Calculations on the reaction Cu(P(CH3)3)(acac)* → Cu(P(CH3)3)* + acac* on Al-terminated θ-CuAl2(001) precovered with 2.7 CH3CH(CH2)CH3 per nm² (1.83 nm² cell, acac: acetylacetonate) with harmonic transition-state theory on r²SCAN+rVV10//rev-vdW-DF2 (remark: the same calculation in rev-vdW-DF2 missed its lab check on clean surfaces' barriers; the layer rearranges into a higher form than its reference, and a lower one may exist; the search may have missed a lower arrangement of the layer; no saddle, as the path falls straight to the products; may be too fast, as any rise to the separated fragments isn't counted) yield a log₁₀ of the reaction probability per gas-surface collision at 300 °C, without blocking by the layer of 0.0.